Computed values

GaSbSe3 (R3m) | r²SCAN | electronic permittivity by r2SCAN: 12.19
AsSc5Te5 (C2/m, #12) | Ziman's formula (on r2SCAN's electron-phonon coupling, with PBEsol's spin-orbit correction) | rise of the phonon-limited resistivity with temperature at 300 K in r2SCAN, with any correction for spin-orbit coupling: 0.362 % per K
As3Mg6P (Ia-3, #206) | strained cells' stresses (r2SCAN+rVV10) | longitudinal modulus, as AMSET was given it: 99 GPa
Cu3K2O12Se4 (P-1, #2), temperature: 300 | Boltzmann equation in the hybrid HSE06 (remark: without scattering by spins) | mean lattice thermal conductivity at 300 K by the Boltzmann equation in HSE06: 0.74 W/(m K) | lattice thermal conductivity in its worst direction at 300 K by the Boltzmann equation in HSE06: 0.42 W/(m K) | ratio of the best direction's lattice thermal conductivity to the worst's at 300 K by the Boltzmann equation in HSE06: 2.60
AlGe4Mo3Si (C2, #5) | Meep, on r2SCAN | wire-grid extinction ratio at 365 nm: 62.4 dB | wire-grid transmittance at 365 nm: 58 %
Be2GaLiSe4 (Pmn2_1, #31) | r2SCAN+rVV10 | net magnetic moment: 0.0 μB/atom
Li8InGa7Te16 (P-4), gap: own, wavelength: 248, period: 100, width: 30, height: 150 | Meep, on r2SCAN+rVV10 | wire-grid extinction ratio at 248 nm: 43.8 dB | wire-grid transmittance at 248 nm: 42 %
HfO4Zr (P-4m2, #115) | harmonic phonons in HSE06 (as a correction to r2SCAN's) | mean phonon frequency by HSE06: 366 cm⁻¹ | zero-point energy by HSE06: 68.0 meV per atom | lowest phonon among the waves that double the cell (negative if imaginary) by HSE06: 33 cm⁻¹ | highest phonon by HSE06: 735 cm⁻¹
Al3N11Zr7 (P31m, #157), wavelength: 555, thickness: 200 | r2SCAN, from the optical spectrum | plasma energy of the free electrons: 2.08 eV
(001)-oriented Hf2N5Ti2Zr surface (I4/mmm, #139) | r²SCAN | surface energy: 1.3 J/m2
(133)-oriented CuFe2Pd6 surface (Fmmm, #69) | r²SCAN | surface energy: 1.6 J/m2
CoNiBe2 (Fm-3m) | GGA-PBEsol | net magnetic moment: 0.0 μB/atom